{"formula": "a-HfO₂ carrying 6.7 OH nm⁻², 1.7 nm⁻² of which were then replaced by Cl", "case": "recoil ejection of Cl from the surface, T = 0 K, cell area A = 1.19 nm², E_recoil = 6.859 eV, outward and ⊥ surface, Cl bound to 2 substrate Hf atoms, height −2.32 Å relative to the topmost atom, single trajectory", "xc": "r²SCAN molecular dynamics", "remark": "a learned potential made the glass", "upward displacement of the Cl atom at 8.74 fs [angstrom]": 0.53, "upward displacement of the Cl atom at 17.74 fs [angstrom]": 1.04, "upward displacement of the Cl atom at 26.74 fs [angstrom]": 1.52, "upward displacement of the Cl atom at 37.24 fs [angstrom]": 2.04, "upward displacement of the Cl atom at 47.74 fs [angstrom]": 2.53, "upward displacement of the Cl atom at 59.74 fs [angstrom]": 3.04}